First-principles data

We ran MACE-MPA-0 (machine-learned potential) on HfSr2SiO6 [No. 225] (remark: without LO-TO splitting) and found that its highest zone-center phonon frequency is 795 cm⁻¹.
When GeSiO4 [No. 150] is calculated with DFT-r2SCAN, the mean electron effective mass is 0.57 electron masses.
When hafnium titanate [No. 115] is calculated with DFT-PBE (remark: doubtful), the hole mass (harmonic mean over directions) is 1.215 m_e.
When Zr2SrBaO6 [No. 123] is calculated with DFT-r2SCAN, the calculated band gap is 3.90 eV.